DFT results

## Pd3Cu13 in Amm2, no. 38
r2SCAN, at 300 K with vibrations results
equilibrium volume at 300 K (r2SCAN + phonons): 12.34 A^3/atom

## Cd3V2O8 in C2/m, no. 12
r2SCAN+U results
formation energy per atom: -1.97 eV atom⁻¹

## MgRu2O6 in P4_2/mnm, no. 136
r2SCAN results
shear modulus G: 86 GPa
elastic modulus: 227 GPa

## Ba8Rh2H in C2/m, (001) surface
r2SCAN+rVV10 results
WF: 2.51 eV

## MgNiO2 in P4/mmm, no. 123
r2SCAN+U results
volume per atom: 9.2 A^3/atom

## Y10Sn3Te3 in P-62m, no. 189
r2SCAN results
hyperbolic bandwidth: 0.00 eV
CIELAB chroma: 2
color coordinate L*: 71.8
colour coordinate a*: 1
colour coordinate b*: 2
plasma energy (minimum over polarisation directions): 1.86 eV

## CuMgAuSiTe4 in I-4, no. 82
HSE06+D3 results
calculated Eg (direct): 1.43 eV
mass density: 6.17 g/cm3
decomposition energy ΔEd (compound minus competing phases): 58 meV/atom

## CuGe2As3 in Cc, no. 9, compare: mixture
PBEsol against the same mixture relaxed again results
PBEsol energy relative to the mixture of competing phases: 6 meV/atom

## HfZr2O in C2/c, no. 15
r2SCAN+rVV10, with independent particles results
film k at 193 nm: 1.99
film refractive index at 193 nm: 1.51
film thickness required to reach an optical density of 3 at 193 nm: 55 nm

## Li2SrSiTe4 in I-42m, no. 121
r2SCAN results
highest principal lattice thermal conductivity (LTC) at 300 K from an r2SCAN phonon BTE calculation: 1.42 W m-1 K-1
relative increase in r²SCAN κ_lat at T = 300 K on removing phonon-isotope scattering: 2.2 %

## CdSbP in C2
r2SCAN+rVV10 results
compression modulus: 41 GPa

## ThCo2Al10 in Cmcm, no. 63
r2SCAN results
compression modulus: 119 GPa

## zinc blende MgSe
evGW0 results
calculated band gap: 4.78 eV
experimental value: band gap = 4.05 eV (zinc blende, 300 K)

## SrZn2P2 in P-3m1, no. 164
ensemble Monte Carlo (on r2SCAN's valleys corrected by HSE06) results
peak electron drift velocity: 1.19 10⁷ cm/s
field required for 90% of maximum electron velocity: 87 kV/cm
Monte Carlo electron mobility along the field: 200 cm2/V·s
average electron energy at 100 kV/cm: 0.148 eV
mean electron velocity over the first 50 nm of travel (E = 100 kV/cm): 1.16 10⁷ cm/s
electron drift velocity at 100 kV/cm: 1.14 10⁷ cm/s

## Ti3NbAl2C2 in P3m1
r2SCAN results
shear modulus G: 125 GPa
elastic modulus: 297 GPa

## S4N2 in P4_2nm, no. 102
phonons at Γ and the response to a field (r2SCAN) results
εs (AMSET input): 4.1
effective polar optical phonon energy: 23 meV